crystal; system; theory; remark; result
the gas-phase dissociative ionization e⁻ + Mn(CF3)(CO)4 → Mn(CF3)(CO)3 + CO⁺ + 2 e⁻; -; r2SCAN-D4//ωB97X-D3(BJ); not checked against measurements; thermodynamic threshold energy at 0 K 15.48 eV
HfBr4/SiH3CH3 thermal ALD process for HfSi on Si-terminated HfSi(210) (b < c < a setting); doses: 10 Pa for 2 s then 100 Pa for 10 s, with 5 s purges; a mean-field microkinetic model on rev-vdW-DF2 (worse than guessing on published processes); "this model missed its lab check; saturation is unsure, as dense layers rebuild the surface; no growth of HfSi, with solid SiC favoured; that may be false, as this functional puts deposition too far uphill"; "net Hf growth per cycle at 100 °C 0.00 atoms/nm²; net Si growth per cycle at 100 °C 0.00 atoms/nm²; net Hf growth per cycle at 200 °C 0.00 atoms/nm²; net Si growth per cycle at 200 °C 0.00 atoms/nm²; net Hf growth per cycle at 300 °C 0.00 atoms/nm²; net Si growth per cycle at 300 °C 0.00 atoms/nm²"